DFT results

- CdCl2-type NiI2 (space group R-3m, #166): r²SCAN+U+rVV10 Ni-projected spin moment magnitude from a calculation with spin-orbit coupling 1.51 Bohr magnetons, I-projected spin moment magnitude from a calculation with spin-orbit coupling 0.15 Bohr magnetons
- Li2NpTe3 (space group C2/m, #12): r²SCAN+rVV10 Np-projected spin moment magnitude from a calculation with spin-orbit coupling 3.11 Bohr magnetons
- TiMn2Pt9 (space group P4/mmm): r²SCAN Mn-projected spin moment magnitude from a calculation with spin-orbit coupling 4.09 Bohr magnetons, net spin magnetisation including spin-orbit coupling 9.42 μB per formula unit
- Sr2NiIrO6 (space group P21/c, #14): r²SCAN+U Ni-projected spin moment magnitude from a calculation with spin-orbit coupling 1.70 Bohr magnetons, Ir-projected spin moment magnitude from a calculation with spin-orbit coupling 1.07 Bohr magnetons, O-projected spin moment magnitude from a calculation with spin-orbit coupling 0.18 Bohr magnetons
- delafossite YbAgO2: r²SCAN Yb-projected spin moment magnitude from a calculation with spin-orbit coupling 0.83 Bohr magnetons
- KTiSnCl6 (space group C2/c, #15): r²SCAN+U+rVV10 Ti-projected spin moment magnitude from a calculation with spin-orbit coupling 0.84 Bohr magnetons, net spin magnetisation including spin-orbit coupling 1.00 μB per formula unit
- RbHgPuSe3 (space group Cmcm, #63): r²SCAN+rVV10 Pu-projected spin moment magnitude from a calculation with spin-orbit coupling 4.69 Bohr magnetons, net spin magnetisation including spin-orbit coupling 4.86 μB per formula unit
- BaCu(TeO3)2 (space group C2/c, #15): r²SCAN+U Cu-projected spin moment magnitude from a calculation with spin-orbit coupling 0.67 Bohr magnetons